First-principles data

Calculations on the (111) surface of TiW3B4 (space group Pmm2) with r²SCAN yield a specific surface energy of 2.76 J/m2.

Calculations on a (131)-oriented surface of AlCu$_4$Ce (space group Cmmm) with r²SCAN yield a specific surface energy of 1.40 J/m2.

With r²SCAN, we obtain for a (103)-oriented surface of CdAg$_2$SiTe$_4$ (space group I-42m) a specific surface energy of 0.32 J/m2.

With r²SCAN, we obtain for a (110)-oriented surface of MoW$_4$ (space group I4/m) a specific surface energy of 3.83 J/m2.

With r²SCAN, we obtain for the (111) surface of Rb2C2O4 (space group Pbam) a specific surface energy of 0.23 J/m2.

With r²SCAN, we obtain for a (111)-oriented surface of Al$_8$Cu$_4$Ag$_4$Te$_{15}$S (space group P1) a specific surface energy of 0.38 J/m2.

Calculations on a (010)-oriented surface of MoTaTi (space group C2/m) with r²SCAN yield a specific surface energy of 2.51 J/m2.

Calculations on a (11-21)-oriented surface of Mg$_5$Te$_4$Se (space group P3m1) with r2SCAN+rVV10 yield a specific surface energy of 0.49 J/m2.